{"compound": "H interstitial in 3:2:1 (In:Ga:Zn) amorphous In-Ga-Zn oxide", "system": "174-atom sample no. 4, Fermi level at the conduction band minimum, against ½H2", "method": "HISS", "remark": "a learned potential made the glass; not checked against measurements", "min. E_f over sites (charge state +1) [eV]": -1.06, "minimum formation energy across sites in the -1 charge state, excluding non-hydride configurations at -1 [eV]": 0.31, "lowest formation energy over all sites for a hydroxyl next to two trapped electrons at charge -1 [eV]": 0.02}
{"compound": "O-transfer channel of the gas-phase MoO2Cl2 + CO reaction leading to MoOCl2 + CO2", "method": "transition-state theory with Eckart tunneling on ωB97M-V//ωB97X-D3(BJ)", "remark": "this method missed its lab check on rates; needs a change of spin, so may be far slower", "log₁₀ k_∞ at 100 °C (singlet PES, k_∞ in cm³ molec⁻¹ s⁻¹)": -32.4, "log₁₀ k_∞ at 200 °C (singlet PES, k_∞ in cm³ molec⁻¹ s⁻¹)": -28.4, "log₁₀ k_∞ at 300 °C (singlet PES, k_∞ in cm³ molec⁻¹ s⁻¹)": -25.8, "log₁₀ k_∞ at 400 °C (singlet PES, k_∞ in cm³ molec⁻¹ s⁻¹)": -23.9}
{"compound": "hexagonal trinickel nitride", "system": "r2SCAN structure", "method": "DFT-PBEsol", "ballistic conductance per unit area across the (0001) plane [×10¹⁵ S/m²]": 0.685, "ballistic conductance per unit area across the (10-10) plane [×10¹⁵ S/m²]": 0.416, "ballistic conductance per unit area across the (11-20) plane [×10¹⁵ S/m²]": 0.418, "ballistic conductance per unit area across the (10-11) plane [×10¹⁵ S/m²]": 0.556}
{"compound": "SiHN(CH3)2* dissociation into N(CH3)2* and SiH* on Mo(321)", "method": "rev-vdW-DF2", "remark": "further bonds break past the saddle", "N–Si distance in the transition state, breaking bond [Å]": 2.44, "imaginary frequency of the transition state (magnitude, rigid slab) [cm^-1]": 210, "transition-state net Bader charge of the adsorbate [e]": -0.74, "ZPE correction to the forward barrier [eV]": -0.04}
{"compound": "unimolecular decomposition of SnH2I(g) to SnHI(g) and H(g)", "method": "PBE0-D3(BJ)//ωB97X-D3(BJ)", "remark": "not checked against measurements", "BDE at 0 K [eV]": 1.60}
{"compound": "elementary step W(CH3)Br* + * → W(CH3)* + Br* on W(110)", "method": "RPBE//rev-vdW-DF2", "transition-state energy relative to the adsorbed reactant [eV]": 0.56}
{"compound": "a-InGaZnO (In:Ga:Zn = 10:1:1)", "system": "O atom (neighbours Ga at 1.92 Å (which has 5 O), In at 2.12 Å (5 O), In at 2.22 Å (5 O), In at 2.43 Å (6 O)), defect-free, quenched sample 2, 1 eV broadening, energy scale calibrated to ZnO's measured peak", "method": "LAK with a full core hole on r²SCAN geometries", "remark": "such values missed their lab check; a learned potential made the glass", "O K-edge onset energy (σ = 0.25 Mb) [eV]": 531.98, "spectral centroid E_c of the oxygen K-edge absorption in the range 528 to 548 eV [eV]": 538.10, "O K-edge XANES peak energy (peak 1 of 2) [eV]": 534.7, "energy position of oxygen K-edge XANES peak 2 of 2 [eV]": 538.3}
{"compound": "(La, Al) co-doped Ruddlesden-Popper Sr4Ti3O10 (1 La on Sr sites and 1 Al on Ti sites per 2 formula units)", "system": "lowest arrangement found, stress-free, space group C2, the ideal Ruddlesden-Popper cell's axes a ≤ b", "method": "r²SCAN+rVV10", "remark": "this method missed its lab check; the soft mode is very sensitive to the pseudopotentials", "soft-mode wavenumber along a [cm^-1]": 55, "soft-mode frequency (E ∥ b) [cm^-1]": 80, "frequency of the soft mode polarized along c [cm^-1]": 194, "relative contribution of the soft mode to the lattice dielectric constant along a": 0.12, "Δε_soft/ε_ion along b": 0.13, "Δε_soft/ε_ion along c": 0.21}
{"compound": "CH2C(O)CHC(CH2)O adsorbate on a Ni/Si-terminated NiSi(010) slab (bulk axes b < a < c)", "method": "rev-vdW-DF2", "Bader charge on the adsorbate (net) [e]": -2.12, "work function shift on adsorption at 1 adsorbate per 1.16 nm² [eV]": -0.50, "highest unscaled harmonic adsorbate frequency ω_max [cm^-1]": 3144}
{"compound": "Mg2Ir5SiB2", "space_group": "P4/mbm", "system": "r2SCAN structure", "method": "LAK", "ballistic conductance per unit area across the (001) plane [×10¹⁵ S/m²]": 0.374, "ballistic conductance per unit area across the (100) plane [×10¹⁵ S/m²]": 0.221, "ballistic conductance per unit area across the (110) plane [×10¹⁵ S/m²]": 0.213, "ballistic conductance per unit area across the (101) plane [×10¹⁵ S/m²]": 0.365, "ballistic conductance per unit area across the (111) plane [×10¹⁵ S/m²]": 0.357}
{"compound": "polar o-Hf0.5Zr0.5O2 with 6.25% of the cations replaced by Cd and 3.12% of the O sites left vacant as compensation", "system": "stress-free, one quasi-random Hf15Zr15Cd2O62 cell", "method": "hybrid DFT (HSE06)", "remark": "not checked against measurements", "average high-frequency dielectric constant ε_∞": 4.49}
{"compound": "amorphous solid Mo80P20", "system": "melt-quenched", "method": "DFT-PBEsol", "remark": "a learned potential made the glass", "Fermi-level density of states [states/(eV atom)]": 0.75}
{"compound": "gas-phase ion-pair formation e⁻ + YMe2(OH) → YMe2⁺ + OH⁻ + e⁻", "method": "r²SCAN-D4//ωB97X-D3(BJ)", "remark": "not checked against measurements", "E_th (thermochemical, 0 K) [eV]": 9.33}
{"compound": "a-InGaO (In:Ga = 3:1)", "system": "O atom (bonded to 2 In and 1 Ga at 1.83 to 2.09 Å), defect-free, quenched sample 1", "method": "DFT (r2SCAN)", "remark": "such values missed their lab check; a learned potential made the glass", "C_Q(¹⁷O) [MHz]": 5.37, "η_Q": 0.29}
{"compound": "a-InGaZnO (In:Ga:Zn = 2:3:1)", "system": "Ga atom (neighbours O at 1.83, 1.83, 1.84 and 1.86 Å; nearest metal Ga at 2.84 Å; 4.58 Å from the defect) at an O vacancy (charge +1; the missing O was bonded to 1 In and 2 Ga; nearest metals Ga at 1.8 Å, In at 1.9 Å, Ga at 2.8 Å, Ga at 3.2 Å and Ga at 3.6 Å)", "method": "LAK on r²SCAN geometries", "remark": "a learned potential made the glass; this form is never the stable one in HSE06", "s-like net spin within the atom's PAW radius [electrons]": 0.002, "on-site p spin magnetisation within the PAW radius [electrons]": 0.002, "d-projected spin population within the atomic PAW sphere [electrons]": 0.001}
{"compound": "single gas-phase pair of neutral Xe and Bi atoms", "system": "lowest electronic state found", "method": "scalar-relativistic r²SCAN", "HOMO energy at 1.5 Å [eV]": -3.37, "HOMO energy at 1.6 Å [eV]": -3.41, "HOMO energy at 1.8 Å [eV]": -3.47, "HOMO energy at 2 Å [eV]": -3.52, "HOMO energy at 2.2 Å [eV]": -3.58, "HOMO energy at 2.4 Å [eV]": -3.64}